otherwise clean AlN(10-10), reaction In(CH3)2* → InCH3* + CH3* (decomposition of an adsorbed fragment; the group's CH3 moves to a surface Al atom that is three or more bonds from its site, and its In atom bonds to a surface N atom that is two bonds from its site) at two bonded surface atoms (Al-H and N-In(CH3)2), 1.23 nm² cell / r2SCAN+rVV10 (remark: the saddle may be that of another motion; charges from the smooth valence density) / Bader charge QB (reacting N, TS) -2.31 e / Bader charge QB (reacting Al, TS) 2.34 e / Bader charge QB (reacting In, TS) 1.31 e / Bader charge QB (reacting C, TS) -0.40 e